* trivalent silicon defect (bonded to two Si and one O) capped with F near the (001) Si/HfO₂ interface, d = 0.5 Å into Si, interface 1: upper Si(001)/HfO₂: HISS (remark: one site in one model; the site was built around H, so may be tight; a lower structure may be missing; not checked against measurements) energy gain on capture of a free F atom (positive if bound) without change of the charge state 0 6.22 eV, E_bind (isolated F atom reference, EF = E_VBM(Si), > 0 if bound) 5.80 eV, Eb vs. free F atom (EF at Si midgap, positive if bound) 6.22 eV, Eb vs. free F atom (EF = EC of Si, positive if bound) 6.18 eV
* conversion of adsorbed CH₂NC(CH₃)NC and adsorbed oxygen into adsorbed CHNC(CH₃)NC and adsorbed OH on Rh(111): harmonic transition-state theory on optB88-vdW//rev-vdW-DF2 (remark: the same calculation in rev-vdW-DF2 missed its lab check on barriers) log10 of the forward rate constant in site⁻¹ s⁻¹ at 200 °C and unit coverages 2.7, log10 of the forward rate constant in site⁻¹ s⁻¹ at 300 °C and unit coverages 4.5, log10 of the forward rate constant in site⁻¹ s⁻¹ at 400 °C and unit coverages 5.8, log10 of the reverse reaction rate per site in s⁻¹ at unit coverages and 300 °C 4.3
* gas-phase reaction TeCl(OEt) → TeCl + OEt: PBE0-D3(BJ) Te-L bond length in the reactant (L = leaving ligand, bound through O) 1.931 Å, cumulative Wiberg-Mayer bond order of the leaving ligand to the remaining fragment 0.86, compliance-based force constant of the bond that breaks 344 N/m, net Bader charge on the leaving group in the reactant -0.53 e, vertical electronic dissociation energy (unrelaxed fragments) 254 kJ mol⁻¹
* O vacancy occupied by a single H atom in amorphous In-Ga-Zn-O (In:Ga:Zn = 2:1:2): HISS (remark: a learned potential made the glass; not checked against measurements; in r2SCAN it would probably ionise first at some sites) σ(Em,min) over sites, metal-bound H → OH, q = +1 0.39 eV
* reaction Mo(NH2)(Cp)* → MoCp(NH)* + H* on Mo/N-terminated β-Mo2N(001): rev-vdW-DF2 N-H bond length in the transition state (breaking bond) 1.40 Å, imaginary frequency of the transition state (magnitude, rigid slab) 1275 cm-1, net QTAIM charge on the adsorbate in the transition state -0.43 e, change in forward activation energy on including zero-point energy -0.18 eV
* the gas-phase dissociation SnH2Me⁻ → SnHMe + H⁻: ωB97M-V//ωB97X-D3(BJ) (remark: not checked against measurements) ΔE of dissociation at 0 K 2.95 eV
* bare, unpassivated (-111) surface of the monoclinic polymorph of HfO₂, surface Hf atom (bonded to 6 O and H; 0.9 Å below the adsorbate-free surface's top heavy atom) beside reacted B2H6 (rearranged), areal coverage of 0.76 per square nanometer: HSE06 ΔSCF on r2SCAN+rVV10 geometries (remark: its lab check passed, but had no case like this; its calibration, in a metal, may not carry over; other products may be lower; less sure for a transition metal in a compound) hafnium 4f7/2 ionisation energy referred to the adsorbate-free surface's vacuum level after calibration against a single measured line 21.63 eV
* amorphous Si₃N₄, surface groups: 4.3 NH₂/nm² + 4.3 NH/nm², reaction [C5H7O2]* + Ru(dmbd)(CO)3 → [C5H7O2]Ru(dmbd)(CO)2* + CO (Ru(dmbd)(CO)3 = tricarbonyl(2,3-dimethylbutadiene)ruthenium) at a full inhibitor layer of acetylacetone (enol) (bound by Hacac + NH2* → C5H7O2* + NH3; 3.4 per nm²), less one molecule per cell,, 1.16 nm² surface unit cell: HSE06-D3(BJ)//r2SCAN+rVV10 (remark: not checked against measurements; an unconfirmed saddle; its edge-sharing tetrahedra may be unusually reactive; one patch of a glass that a learned potential made; the slab has a lower form) transition-state energy referenced to the reactants at infinite separation 1.21 eV, ΔE‡ (from the adsorbed state) 1.91 eV
* YAG (Al₅Y₃O₁₂), point defect Ta_Y, using elemental reference phases for the atomic chemical potentials: rev-vdW-DF2 with HSE06 band edges (remark: not checked against measurements) formation energy with the Fermi level at midgap 3.10 eV, thermodynamically stable charge state at EF = E_VBM + Eg/2 2 e
* LuRuB2 (space group Pnma), r2SCAN structure, axes b < a < c: LAK + Boltzmann transport with a constant mean free path (remark: the same calculation in r2SCAN missed its lab check) normal Hall coefficient at 295 K (low field along a, negative for n-type conduction) 4.29 ×10⁻¹⁰ m³/C, low-field Hall coefficient R0 for H ∥ b at T = 295 K 6.23 ×10⁻¹⁰ m³/C, ordinary Hall coefficient R0 in the low-field limit (T = 295 K, H ∥ c, negative for electrons) 2.97 ×10⁻¹⁰ m³/C, direction-averaged ordinary low-field Hall coefficient RH at 295 K (negative for electrons) 4.50 ×10⁻¹⁰ m³/C
* the gas-phase dissociation PCl3⁺ → PCl2⁺ + Cl: ωB97M-V//ωB97X-D3(BJ) (remark: not checked against measurements) ΔE of dissociation at 0 K 2.03 eV
* clean (110) surface of tungsten, surface W atom (bonded to H and 10 W, and to 2 C of the adsorbate; 0.1 Å above the adsorbate-free surface's top heavy atom) beside reacted ZnEt2 (split into C2H5Zn (on W) and C2H5 (on W)), areal coverage of 0.88 per square nanometer: PBEsol ΔSCF on r2SCAN+rVV10 geometries (remark: its lab check passed, but had no case like this; other products may be lower) EB(W 4f7/2) (EF = 0, calibrated to one experimental line) 31.36 eV, EB(W 4f7/2) − EB(substrate W 4f7/2) -0.03 eV
* NiCaN (space group P4₂/mmc, No. 131): TASK (remark: not checked against measurements) Fermi surface area (both spin channels included) 22.1 Å⁻², average carrier speed at the Fermi level 5.04 ×10⁵ m/s, g(EF), electronic density of states per atom at the Fermi level 0.400 states/(eV atom)
* transition state 2 of the SiHF₂-GeH₃ + HF₂⁻ reaction in aqueous solution (Si–Ge scission, cluster model of SiGe), 3 further explicit waters, etchant at 1 mol/L, associative path; at this point: Si-F forms and H transfer: ωB97M-V/SMD//B3LYP-D4 Si-Ge WBO (bond to leaving group) 0.83, partial charge on the central Si from IAO population analysis 1.43 e, IAO charge q(Ge) of the leaving atom 0.09 e, Wiberg bond index of the forming Si–F bond 0.18
* aqueous acid–base equilibrium [Ti(C₄H₄O₆)(OH)₂(H₂O)₂] ⇌ [Ti(C₄H₃O₆)(OH)₂(H₂O)]⁻ + H⁺ + H₂O, ligand, in any protonation state: L-tartrate: ωB97M-V/C-PCM//B3LYP-D4 with no outer waters and a literature proton hydration energy (remark: the same calculation in ωB97M-V/SMD missed its lab check) pKa (25 °C) -1.3
* amorphous InGaZnO4 of low density (5.24 g/cm³), In atom (bonded to 4 O; to 5 O without the defect; 1.73 Å from the defect) at an O vacancy holding one H (charge -1; as H on metal; the missing O was bonded to 1 In and 2 Zn; nearest metals In at 1.7 Å, Zn at 1.8 Å, Zn at 1.9 Å, Zn at 2.5 Å and Zn at 3.2 Å): HSE06 on r2SCAN geometries (remark: such values missed their lab check, which had only other elements; a learned potential made the glass; metals trap two of the electrons, and in HSE06 such forms are almost never as stable as charge +1) QCC C_Q for In-115 361 MHz
* initially bare Al(110), after adsorbing 4.4 Br per nm², 0.90 nm² cell: r2SCAN+rVV10 (remark: from a provisional projection) average back-bond ICOHP to Al before surface modification (bonds that stay intact, surface Al that receives 1 added Br) -2.21 eV, final-state average ICOHP of the unbroken back bonds to Al of surface Al atoms having 1 added Br neighbours -2.04 eV
* bare ruthenium(0001), reaction [C4H9S]* + Hf(MeCp)2Me(OMe) → Me* + [C4H9S]Hf(MeCp)2(OMe) (Hf(MeCp)2Me(OMe) = methoxo(methyl)bis(methylcyclopentadienyl)hafnium) at a full inhibitor layer of butanethiol (bound by BuSH → C4H9S* + ½ H2; 5.7 per nm²), less one molecule per cell,, surface cell area 1.57 nm², p = 10 Pa: transition-state theory on rev-vdW-DF2//r2SCAN+rVV10 (remark: not checked against measurements; from a constrained structure, not a true saddle; with estimated vibrations) log10 of the rate constant from the adsorbed state in s⁻¹ at 250 °C -27.5
* Zn and Zr co-doped wurtzite GaN (16.7% and 16.7% of cation sites, respectively), single-domain, fully relaxed Ga₃₂Zn₈Zr₈N₄₈ supercell, one special quasi-random structure: LDA (remark: not checked against measurements) stiffness matrix element C11 295 GPa, stiffness matrix element C12 141 GPa, stiffness matrix element C13 121 GPa, stiffness matrix element C33 269 GPa, stiffness matrix element C44 74 GPa
* Si₂ON₂ (space group Cmc2₁, No. 36), point defect Se_N: r2SCAN with HSE06 band edges (remark: the host's gap may be too narrow; the carriers probably lie mostly on the host's atoms; this method missed its lab check) (-/+) CTL above the VBM 4.34 eV, (-/+) CTL below the CBM 2.27 eV
* Sn₃AuBa (space group I4mm, No. 107), geometry optimized at the r²SCAN level: r2SCAN + spin-orbit coupling + Boltzmann transport with a constant mean free path (remark: not checked against measurements) three-axis-averaged transverse orbital Δρ/ρ(0) at Bℓ = 100 T nm (ℓ the mean free path) 1.0 %, three-axis-averaged transverse orbital Δρ/ρ(0) at Bℓ = 1000 T nm (ℓ the mean free path) 19 %, relative resistivity change from orbital motion in a longitudinal magnetic field, averaged over three axes at Bℓ = 100 T nm 0.26 %, relative resistivity change from orbital motion in a longitudinal magnetic field, averaged over three axes at Bℓ = 1000 T nm 2.9 %
* As dangling bond with mixed Al/Ga/In back bonds (one of each) near the As-terminated In₀.₅Ga₀.₅As(001)/Al₂O₃ interface, 1.0 Å into the In0.5Ga0.5As from interface 2, the lower As-terminated (001) face of In0.5Ga0.5As against Al2O3, total charge 0, reaction: As-H + H2O → As-OH + H2: HSE06 (remark: one path at one site in one model; an end point may not be fully relaxed; more than one step, with one saddle converged; not checked against measurements) activation energy for the reverse reaction, Ea,r 0.03 eV
* formation of MoOF₃ and CH₃F from MoOF₄ and CH₃ via gas-phase abstraction: PBE0-D3(BJ)//ωB97X-D3(BJ) (remark: the same calculation in ωB97M-V missed its lab check on transition metals' reaction enthalpies) enthalpy change of the reaction at 298 K -33.3 kJ mol⁻¹
* Al:Hf₀.₅Zr₀.₅O₂ in the antipolar Pbca phase, 6.25 cation% Al, with compensating V_O on 1.56% of O sites, polar-phase (111) in-plane lattice, ε∥ = -3%, this phase in its lowest-energy epitaxial orientation, single quasirandom Hf₁₅Zr₁₅Al₂O₆₃ supercell: r2SCAN (remark: not checked against measurements) min(apc, bpc, cpc) 4.954 Å, intermediate pseudocubic lattice parameter 5.031 Å, pseudocubic long-axis length 5.193 Å